First-principles data

crystal & space group & theory & energy of mixing from Ag2Te2O7 and Na2Te2O7 in the Imma structure [meV/atom] \\
\hline
NaAg3Te4O14 & C2/m & r2SCAN meta-GGA & -2.908 \\